An osmium interstitial in TaN (tantalum nitride) in P-62m was studied in DFT (r2SCAN), where its Bader charge of Os equals -1.36 e, its magnetic moment of Os equals 0 μB, its relaxation volume equals 23.2 Å³, its shortest Os-N distance equals 2.24 Å and its shortest Os-Ta distance equals 2.25 Å.
Within DFT (r2SCAN), vacancy-mediated migration of osmium in IrAl intermetallic in Pm-3m (starting from Os_Al + V_Al, lowest-energy pair with Os moved to the Ir site) is found to have a Bader charge of Os (in the lowest state) of -1.75 e, a magnetic moment of Os (in the lowest state) of 0 μB, a relaxation volume (in the lowest state) of -3.6 Å³, a shortest Os-Al distance (in the lowest state) of 2.54 Å and a shortest Os-Ir distance (in the lowest state) of 2.56 Å.